At the PBEsol, quasi-harmonic to first order level, AuY<sub>2</sub> (#62) shows a mean linear thermal expansion from 300 to 1000 K by PBEsol of 10.5 10⁻⁶/K, a mean linear thermal expansion at 300 K by PBEsol of 10.3 10⁻⁶/K, a mean Grüneisen parameter at 300 K by PBEsol of 1.28 and a thermal pressure coefficient at 300 K by PBEsol of 2.08 MPa/K.
According to r2SCAN+rVV10, for the best-conducting or the mean polarisation, LuS<sub>3</sub> (#63) has an energy of the lowest plasmon for the best-conducting or the mean polarisation of 20.30 eV.
At the r²SCAN level, YB3O6 (Ibam) shows an electronic permittivity of 3.06, a lowest optical vibration at Γ of 53 cm⁻¹ and a highest vibration at Γ, with the longitudinal shift of 1544 cm⁻¹.
According to r2SCAN+rVV10 with independent particles and HSE06's gap, MgKSb (#129) has an electronic permittivity by independent particles of 7.22, a spread of the onset of absorption between polarisations of 0.42 eV, a limiting solar efficiency of a film 500 nm thick of 16.6 % and an absorption coefficient at 589 nm of 0.37 per μm.